Relaxed structures from a DFT study of Si on P's site at the perfect screw dislocation in InP (F-43m)

They can include metastable forms and reference structures, such as a clean host or a free molecule. Learned potentials proposed many of the starting structures, and made any amorphous part.

The defect in the dipole's cell (In288P287Si, charge -1), relaxed in r2SCAN:
576
Lattice="22.1075 -20.4519 2.0873 21.4886 20.4519 -2.0897 0 0 16.707" pbc="T T T"
In 31.321 10.641 -1.02
P 14.402 9.715 -0.793
P 28.895 9.849 -0.795
In 14.395 7.162 -0.702
P 26.494 6.427 -0.602
P 21.65 9.805 -0.568
In 16.806 10.592 -0.635
In 24.06 10.677 -0.612
P 16.805 13.146 -0.604
In 26.461 14.111 -0.638
P 19.253 6.374 -0.542
In 21.661 7.247 -0.52
P 24.052 13.236 -0.54
In 19.207 14.025 -0.51
In 19.284 3.821 -0.382
P 19.188 16.578 -0.349
In 21.584 17.463 -0.326
In 42.375 0.418 0.024
P 21.502 20.009 -0.027
In 6.024 0.5 0.105
In 31.216 0.544 0.129
P 26.752 -3.799 0.409
In 14.699 -3.077 0.411
P 5.919 3.038 0.415
In 29.171 -2.911 0.488
In 37.406 3.755 0.461
P 12.348 -4.048 0.737
P 35.026 2.836 0.667
In 8.327 3.85 0.677
In 12.285 -6.567 0.82
P 8.331 6.416 0.783
P 31.631 -7.218 0.858
In 32.554 7.228 0.928
P 10.752 9.776 1.019
P 32.551 9.794 1.034
In 10.748 7.213 1.132
P 9.838 -7.25 1.184
In 34.034 -6.38 1.244
P 33.999 -3.808 1.349
In 30.124 3.979 1.349
P 30.11 6.514 1.264
In 13.178 10.58 1.256
In 27.693 10.703 1.325
P 13.232 2.888 1.379
P 15.619 6.333 1.422
P 27.696 13.267 1.414
P 11.151 -0.614 1.518
In 18.028 7.201 1.531
In 25.285 7.28 1.49
P 18.022 9.758 1.468
P 25.28 9.84 1.464
In 20.429 10.632 1.522
In 15.583 14.003 1.47
P 4.945 -3.782 1.642
In 36.422 -3.023 1.637
In 7.343 -2.876 1.563
P 27.739 3.022 1.641
In 15.63 3.776 1.583
P 22.876 6.405 1.574
P 20.42 13.189 1.576
In 22.825 14.064 1.568
P 20.496 2.965 1.738
In 22.898 3.848 1.731
P 22.794 16.617 1.743
P 36.263 -0.473 1.962
In 13.46 0.38 2.002
In 27.682 0.458 2.004
P 18.198 -0.469 2.109
P 25.31 -0.417 2.072
In 20.591 0.42 2.058
In 38.689 0.385 2.083
In 2.387 0.459 2.081
P 7.24 -0.354 2.17
P 20.81 -17.485 2.406
In 23.207 -16.598 2.412
P 23.099 -3.837 2.389
In 18.283 -3.018 2.383
In 25.503 -2.951 2.444
P 15.884 -3.895 2.525
P 38.655 2.925 2.509
In 4.719 3.88 2.521
P 23.184 -14.043 2.564
In 18.331 -13.258 2.608
In 25.59 -13.172 2.643
In 20.736 -9.824 2.614
P 20.727 -7.266 2.558
In 23.134 -6.389 2.565
P 15.924 -14.128 2.716
P 18.329 -10.697 2.669
P 25.591 -10.612 2.67
P 28.006 -7.174 2.719
In 15.894 -6.451 2.665
P 30.462 -3.745 2.701
In 11.038 -3.02 2.696
In 28 -9.732 2.812
P 9.555 3.125 2.838
In 33.79 3.775 2.832
In 13.486 -9.859 2.888
P 13.489 -7.303 2.923
In 30.429 -6.315 2.9
P 33.782 6.347 2.963
In 9.487 0.589 3.087
In 31.277 0.585 3.072
In 31.331 10.67 3.159
P 35.292 -7.322 3.309
In 8.628 -6.332 3.317
P 11.986 6.345 3.271
P 31.355 3.124 3.396
In 11.99 3.775 3.392
In 28.901 7.306 3.393
P 14.388 9.753 3.39
P 28.904 9.864 3.397
P 8.665 -3.757 3.514
In 32.843 -3.011 3.52
In 14.398 7.193 3.479
In 16.801 10.605 3.541
In 26.46 14.1 3.532
P 19.245 6.355 3.636
P 26.494 6.443 3.577
P 21.648 9.794 3.608
In 24.057 10.667 3.566
P 16.794 13.162 3.572
P 24.052 13.225 3.634
P 37.683 -3.896 3.694
P 16.855 2.915 3.719
In 26.517 3.885 3.708
In 21.653 7.236 3.655
In 19.2 14.034 3.669
In 40.078 -3.016 3.836
In 3.704 -2.948 3.776
P 24.114 3.007 3.835
In 19.264 3.798 3.799
P 19.172 16.589 3.832
In 21.571 17.473 3.856
P 40.004 -0.466 4.106
P 29.036 -0.342 4.062
In 16.895 0.379 4.135
In 24.169 0.46 4.148
P 14.456 -0.49 4.248
P 3.539 -0.413 4.16
P 21.794 -0.444 4.162
In 35.251 0.371 4.206
In 42.392 0.42 4.161
In 5.91 0.458 4.246
P 21.469 20.019 4.161
P 24.428 -17.448 4.481
In 19.571 -16.651 4.518
P 19.497 -3.875 4.481
In 21.896 -2.99 4.459
In 19.52 -6.428 4.644
P 26.742 -3.78 4.581
In 14.634 -3.035 4.587
P 5.945 3.02 4.594
In 37.422 3.771 4.649
P 19.555 -14.091 4.68
P 26.804 -14.017 4.738
In 21.96 -13.211 4.659
P 21.957 -10.652 4.704
In 24.367 -9.776 4.745
P 17.116 -7.303 4.739
P 24.361 -7.217 4.673
In 29.141 -2.863 4.653
P 32.932 -0.603 4.689
In 14.71 -13.283 4.839
In 17.119 -9.859 4.772
In 26.773 -6.337 4.773
In 29.212 -13.165 4.924
P 14.715 -10.727 4.932
P 29.211 -10.611 4.917
P 12.193 -3.778 4.886
P 35.026 2.885 4.851
In 8.328 3.966 4.899
P 31.637 -7.244 5.035
In 12.231 -6.372 4.989
P 8.318 6.498 4.973
In 32.542 7.213 5.095
In 31.632 -9.801 5.151
P 10.754 9.792 5.198
P 32.545 9.781 5.204
In 10.756 7.231 5.306
P 9.833 -7.213 5.367
In 34.086 -6.56 5.403
P 30.122 6.425 5.443
P 34.146 -4.044 5.487
In 30.127 3.854 5.541
In 13.176 10.594 5.468
In 27.679 10.708 5.504
P 13.214 2.825 5.59
P 15.612 6.308 5.592
P 18.021 9.753 5.637
P 25.273 9.834 5.645
P 27.676 13.263 5.597
In 7.367 -2.922 5.713
In 18.021 7.192 5.705
In 25.277 7.274 5.672
In 20.429 10.631 5.695
P 20.426 13.189 5.745
In 15.584 13.992 5.664
In 22.832 14.068 5.739
P 4.955 -3.798 5.811
In 36.498 -3.075 5.808
P 27.714 3.041 5.811
In 15.616 3.745 5.769
P 22.869 6.407 5.752
P 20.496 2.965 5.912
In 22.898 3.852 5.905
P 22.81 16.624 5.909
In 9.463 0.552 6.038
In 27.811 0.498 6.117
P 18.19 -0.482 6.208
P 36.565 -0.535 6.169
P 25.407 -0.394 6.242
In 20.572 0.417 6.201
P 7.125 -0.415 6.297
In 38.897 0.397 6.263
In 2.372 0.457 6.293
In 13.354 0.343 6.435
In 18.267 -3.026 6.542
P 20.808 -17.487 6.577
In 23.205 -16.604 6.583
P 23.116 -3.826 6.576
In 25.52 -2.931 6.631
P 23.185 -14.048 6.738
P 20.734 -7.26 6.742
In 23.143 -6.382 6.747
P 15.871 -3.911 6.657
P 38.685 2.925 6.681
In 4.715 3.879 6.672
In 18.334 -13.252 6.787
In 25.591 -13.173 6.821
P 25.585 -10.617 6.845
In 20.74 -9.818 6.794
In 15.889 -6.466 6.824
P 30.411 -3.791 6.845
P 15.927 -14.119 6.906
P 18.332 -10.691 6.854
P 27.991 -7.201 6.89
In 13.479 -9.867 7.024
In 27.998 -9.758 6.984
P 13.476 -7.308 7.019
P 32.943 -0.608 6.956
P 9.544 2.986 6.967
In 33.737 3.772 7.036
In 30.408 -6.347 7.067
In 11.043 -3.129 7.128
P 33.765 6.344 7.139
In 31.32 10.642 7.335
In 32.843 -3.123 7.448
P 11.971 6.338 7.442
In 8.606 -6.351 7.51
In 11.941 3.774 7.543
In 28.893 7.298 7.535
P 35.279 -7.305 7.558
P 11.15 -0.613 7.611
P 31.335 2.995 7.605
In 14.395 7.16 7.65
P 14.404 9.713 7.557
P 28.894 9.852 7.561
P 8.614 -3.792 7.729
In 16.808 10.589 7.718
In 24.058 10.679 7.744
P 16.808 13.144 7.75
In 26.46 14.113 7.717
P 19.252 6.375 7.813
P 26.491 6.43 7.754
In 21.659 7.249 7.835
P 21.649 9.806 7.787
P 24.051 13.238 7.815
In 19.21 14.023 7.843
P 37.675 -3.909 7.916
In 3.722 -2.935 7.944
P 16.886 2.931 7.902
In 26.514 3.871 7.91
In 40.069 -3.024 8.032
P 24.107 3.004 8.011
In 19.282 3.822 7.974
P 19.192 16.575 8.005
In 21.587 17.462 8.026
In 35.149 0.338 8.138
P 3.628 -0.396 8.334
P 21.768 -0.435 8.327
P 28.911 -0.416 8.271
In 17.099 0.403 8.309
In 24.165 0.454 8.289
P 21.508 20.008 8.321
P 14.768 -0.536 8.4
P 39.999 -0.48 8.363
In 42.378 0.418 8.375
In 6.027 0.5 8.458
In 31.254 0.555 8.531
In 21.879 -2.982 8.63
P 24.42 -17.446 8.66
In 19.589 -16.636 8.697
P 19.476 -3.867 8.653
In 21.968 -13.21 8.834
In 19.507 -6.423 8.819
P 26.752 -3.799 8.762
In 14.699 -3.077 8.765
P 5.92 3.038 8.769
In 37.406 3.74 8.809
P 19.563 -14.083 8.856
P 26.807 -14.016 8.915
P 21.961 -10.653 8.881
In 24.369 -9.78 8.924
P 17.098 -7.293 8.917
P 24.362 -7.224 8.852
In 29.169 -2.92 8.864
In 14.693 -13.267 9.02
In 17.104 -9.855 8.95
In 26.774 -6.351 8.952
P 35.006 2.823 8.994
In 8.328 3.85 9.031
In 29.209 -13.142 9.134
P 14.688 -10.699 9.108
P 29.216 -10.589 9.107
P 12.347 -4.048 9.091
P 8.331 6.416 9.135
P 31.634 -7.216 9.211
In 12.285 -6.566 9.174
In 31.643 -9.781 9.334
In 32.554 7.222 9.28
P 10.751 9.775 9.371
P 32.551 9.788 9.387
P 9.837 -7.249 9.539
In 10.748 7.212 9.484
In 34.033 -6.369 9.588
P 30.113 6.497 9.608
In 13.177 10.582 9.601
P 33.996 -3.781 9.686
P 13.232 2.888 9.733
In 30.13 3.961 9.682
In 27.692 10.704 9.681
P 15.618 6.334 9.776
In 25.283 7.281 9.846
P 18.021 9.759 9.823
P 25.279 9.841 9.82
P 27.695 13.268 9.769
In 15.581 14.001 9.821
In 7.343 -2.875 9.917
P 11.15 -0.614 9.872
In 15.63 3.777 9.938
P 22.875 6.406 9.929
In 18.027 7.202 9.886
In 20.428 10.633 9.877
P 20.418 13.189 9.932
In 22.823 14.065 9.923
P 4.944 -3.78 9.997
In 36.436 -3.031 9.987
P 27.744 3.015 9.986
P 20.495 2.965 10.092
In 22.897 3.849 10.086
P 22.792 16.618 10.099
P 36.265 -0.487 10.32
In 27.714 0.448 10.335
P 25.335 -0.417 10.417
In 13.459 0.381 10.356
In 20.59 0.42 10.414
In 38.696 0.381 10.435
In 2.391 0.458 10.431
P 18.198 -0.47 10.464
P 7.24 -0.354 10.525
P 23.101 -3.837 10.742
In 18.282 -3.019 10.738
P 20.808 -17.486 10.761
In 23.207 -16.599 10.767
In 25.506 -2.952 10.801
P 23.182 -14.044 10.918
P 20.726 -7.269 10.911
In 23.133 -6.39 10.919
P 15.883 -3.897 10.879
P 38.646 2.921 10.865
In 4.719 3.878 10.874
In 18.325 -13.266 10.961
In 25.589 -13.173 10.997
P 18.325 -10.704 11.022
P 25.591 -10.613 11.024
In 20.733 -9.827 10.967
In 15.893 -6.452 11.019
In 11.038 -3.019 11.05
P 15.916 -14.142 11.068
P 28.007 -7.177 11.074
P 30.47 -3.753 11.058
In 13.485 -9.862 11.242
In 27.999 -9.734 11.167
P 9.555 3.125 11.191
In 33.785 3.76 11.204
P 13.489 -7.306 11.277
In 30.43 -6.321 11.259
P 33.782 6.335 11.313
In 9.487 0.59 11.441
In 31.302 0.582 11.456
In 31.331 10.666 11.512
P 35.29 -7.32 11.649
P 11.985 6.346 11.625
In 8.627 -6.331 11.672
P 31.348 3.119 11.743
In 11.99 3.775 11.745
In 28.904 7.296 11.739
P 14.384 9.758 11.74
P 28.906 9.856 11.746
In 14.396 7.197 11.831
P 8.664 -3.757 11.869
In 32.855 -3.007 11.881
P 26.496 6.437 11.927
In 16.798 10.608 11.895
In 24.055 10.668 11.921
P 16.788 13.165 11.927
In 26.458 14.1 11.887
P 37.683 -3.899 12.048
P 19.244 6.356 11.99
In 21.652 7.237 12.01
P 21.647 9.795 11.962
P 24.051 13.226 11.989
In 19.195 14.036 12.023
In 3.703 -2.948 12.131
P 16.854 2.916 12.073
In 26.524 3.878 12.058
In 40.078 -3.017 12.187
P 24.119 3.005 12.185
In 19.263 3.799 12.153
P 19.166 16.591 12.188
In 21.565 17.473 12.211
P 29.049 -0.358 12.406
P 40.015 -0.468 12.451
P 3.538 -0.413 12.514
P 21.804 -0.444 12.512
In 16.894 0.38 12.489
In 42.399 0.419 12.508
In 24.182 0.457 12.493
P 21.467 20.02 12.515
P 14.455 -0.49 12.602
In 35.264 0.362 12.582
In 5.909 0.458 12.6
P 24.428 -17.449 12.835
P 19.498 -3.876 12.834
In 21.897 -2.99 12.812
In 19.565 -16.654 12.872
P 26.747 -3.781 12.934
In 14.633 -3.035 12.94
P 5.945 3.02 12.948
P 19.551 -14.094 13.034
In 21.957 -13.214 13.012
P 24.36 -7.219 13.026
In 19.519 -6.43 12.997
In 29.158 -2.884 13.025
P 32.952 -0.617 12.994
In 37.417 3.767 13.013
P 26.803 -14.02 13.091
P 21.955 -10.654 13.057
In 17.118 -9.862 13.126
In 24.365 -9.778 13.098
P 17.116 -7.305 13.092
In 26.771 -6.339 13.128
In 14.709 -13.29 13.195
P 12.193 -3.779 13.24
P 35.024 2.879 13.22
In 29.211 -13.168 13.277
P 14.713 -10.732 13.285
P 29.209 -10.615 13.271
In 12.23 -6.374 13.343
In 8.327 3.965 13.253
P 8.317 6.497 13.327
P 31.636 -7.251 13.39
In 31.63 -9.805 13.505
In 32.546 7.206 13.451
P 10.753 9.791 13.553
P 32.546 9.776 13.556
P 9.833 -7.216 13.72
In 34.088 -6.565 13.75
In 10.755 7.231 13.66
P 34.144 -4.064 13.843
P 30.123 6.424 13.791
In 13.174 10.595 13.823
P 13.214 2.826 13.944
In 30.13 3.855 13.91
P 15.61 6.312 13.945
In 27.681 10.703 13.854
P 27.677 13.259 13.949
In 25.281 7.27 14.024
P 18.018 9.754 13.991
P 25.274 9.831 13.997
In 20.427 10.632 14.049
In 15.576 13.998 14.02
In 7.366 -2.922 14.068
In 15.615 3.747 14.123
P 22.872 6.405 14.104
In 18.019 7.194 14.059
P 20.422 13.191 14.099
In 22.829 14.069 14.093
P 4.953 -3.798 14.166
In 36.486 -3.065 14.158
P 27.717 3.036 14.163
P 20.499 2.964 14.264
In 22.902 3.85 14.256
P 22.807 16.626 14.263
In 9.462 0.552 14.392
P 36.583 -0.537 14.54
In 27.822 0.493 14.468
P 18.193 -0.482 14.559
P 25.414 -0.396 14.589
In 20.577 0.416 14.551
In 38.9 0.391 14.608
In 2.37 0.457 14.647
P 7.123 -0.415 14.652
In 13.354 0.343 14.788
P 20.805 -17.489 14.93
In 23.202 -16.606 14.936
P 23.117 -3.827 14.929
In 18.268 -3.026 14.895
P 15.871 -3.911 15.01
In 25.523 -2.935 14.984
P 38.685 2.922 15.04
In 4.714 3.878 15.025
P 23.182 -14.051 15.091
In 18.332 -13.253 15.143
In 20.739 -9.819 15.148
P 20.734 -7.26 15.095
In 23.142 -6.382 15.1
In 25.588 -13.177 15.174
P 18.331 -10.692 15.207
P 25.58 -10.623 15.198
P 27.983 -7.213 15.243
In 15.889 -6.466 15.177
P 30.42 -3.812 15.199
P 15.926 -14.121 15.263
In 27.993 -9.766 15.337
Si 32.913 -0.59 15.317
P 9.543 2.986 15.321
In 13.479 -9.869 15.377
P 13.476 -7.309 15.372
In 30.398 -6.354 15.419
In 33.734 3.763 15.426
In 11.043 -3.129 15.482
P 33.766 6.342 15.497
In 32.864 -3.085 15.815
P 11.971 6.339 15.797
P 35.276 -7.307 15.913
In 8.606 -6.353 15.863
In 11.941 3.774 15.897
In 28.897 7.295 15.888
P 11.15 -0.613 15.964
P 31.319 3.024 15.987
P 8.614 -3.793 16.082
P 37.665 -3.904 16.272
In 3.719 -2.935 16.298
P 16.887 2.931 16.254
In 26.517 3.867 16.264
In 40.057 -3.021 16.387
P 24.108 3.002 16.363
In 35.068 0.32 16.504
In 24.168 0.452 16.636
P 39.998 -0.477 16.72
P 3.625 -0.396 16.69
P 21.769 -0.436 16.678
P 28.86 -0.406 16.655
In 17.1 0.403 16.66
P 14.769 -0.535 16.752
P 24.419 -17.446 17.012
P 19.476 -3.866 17.006
In 21.88 -2.982 16.982
In 19.585 -16.637 17.051
P 19.564 -14.082 17.21
In 21.968 -13.21 17.187
P 21.96 -10.653 17.234
P 24.361 -7.225 17.206
In 19.507 -6.422 17.172
P 26.806 -14.017 17.269
In 17.104 -9.853 17.304
In 24.368 -9.78 17.277
P 17.099 -7.292 17.271
In 26.771 -6.35 17.302
In 14.692 -13.265 17.377
In 29.208 -13.144 17.488
P 14.688 -10.696 17.462
P 29.214 -10.592 17.46
In 31.641 -9.781 17.688
